Calculated properties

According to r2SCAN meta-GGA, a (001)-oriented surface of tetragonal Fe5GeB2 (I4/mcm) (remark: on (001), next to Fe) has an E_ads(dissociated H2, adjacent fragments, r2SCAN) of -0.19 eV.
According to r2SCAN meta-GGA, a (110)-oriented surface of orthorhombic ZrGe (Pnma) (remark: on (110), next to Ge and Zr) has an E_ads(dissociated H2, adjacent fragments, r2SCAN) of -0.53 eV.
According to r2SCAN meta-GGA, a (010)-oriented surface of orthorhombic CuGeAsSe (Pmn2_1) (remark: on (010), next to Se) has an E_ads(dissociated H2, adjacent fragments, r2SCAN) of 1.00 eV.
According to r2SCAN meta-GGA, the (010) surface of Cd4TeSe3 (Pmm2) (remark: on (010), next to Cd and Se) has an E_ads(dissociated H2, adjacent fragments, r2SCAN) of 0.51 eV.
At the r2SCAN meta-GGA level, the (211) surface of Zr4Os2C (Fd-3m) (remark: on the first side of (211), next to Os and Zr) shows an E_ads(dissociated H2, adjacent fragments, r2SCAN) of -2.21 eV.
At the r2SCAN meta-GGA level, a (111)-oriented surface of monoclinic Ta4CN (C2/m) (remark: on (111), next to Ta) shows an E_ads(dissociated H2, adjacent fragments, r2SCAN) of -1.22 eV.
According to r2SCAN meta-GGA, a (011)-oriented surface of tetrabasic lead sulfate (Pb5O4(SO4)) (remark: on (011), next to O and Pb) has an E_ads(dissociated H2, adjacent fragments, r2SCAN) of -0.61 eV.
At the r2SCAN meta-GGA level, a (001)-oriented surface of orthorhombic Er2Co2Sn (Immm) (remark: on (001), next to Co and Er) shows an E_ads(dissociated H2, adjacent fragments, r2SCAN) of -1.12 eV.
According to r2SCAN meta-GGA, the (101) surface of Gd2Al3Si4 (Cmce) (remark: on (101), next to Al, Gd and Si) has an E_ads(dissociated H2, adjacent fragments, r2SCAN) of -0.75 eV.
At the r2SCAN meta-GGA level, a (101)-oriented surface of tetragonal SrAg8In4 (I4/mmm) (remark: on the first side of (101), next to Ag, In and Sr) shows an E_ads(dissociated H2, adjacent fragments, r2SCAN) of 0.04 eV.
At the r2SCAN meta-GGA level, the (001) surface of Ta2Nb5W5 (C2/m) (remark: on the TaNbW side of (001), next to Nb, Ta and W) shows an E_ads(dissociated H2, adjacent fragments, r2SCAN) of -2.11 eV.
According to r2SCAN meta-GGA, the (100) surface of Y3GaO (Pnma) (remark: on (100), next to Y) has an E_ads(dissociated H2, adjacent fragments, r2SCAN) of -2.01 eV.
According to r2SCAN meta-GGA, a (105)-oriented surface of alpha-ThSi2-type LaGe2 (I4_1/amd) (remark: on (105), next to Ge and La) has an E_ads(dissociated H2, adjacent fragments, r2SCAN) of 0.41 eV.
At the r2SCAN meta-GGA level, the (101) surface of Zr2Si (I4/mcm) (remark: on (101), next to Si and Zr) shows an E_ads(dissociated H2, adjacent fragments, r2SCAN) of -1.50 eV.
At the r2SCAN meta-GGA level, the (112) surface of BaMg6Ga2 (P4/mmm) (remark: on (112), next to Ba, Ga and Mg) shows an E_ads(dissociated H2, adjacent fragments, r2SCAN) of -0.65 eV.
According to r2SCAN meta-GGA, a (110)-oriented surface of orthorhombic WNi2 (Immm) (remark: on (110), next to Ni and W) has an E_ads(dissociated H2, adjacent fragments, r2SCAN) of -1.53 eV.